Computed values

Ga4 Lu1 Ti2 (I4/mmm), uniaxially strained by +2.4% along [001] | r2SCAN+D3(BJ)-ATM | mean atomic volume 17.2 Å3/atom
F2 S2 Sb1 Sc1 (Pmn2_1) | rVV10 | min. optical phonon freq. at Γ (imag. as negative) 36.31 1/cm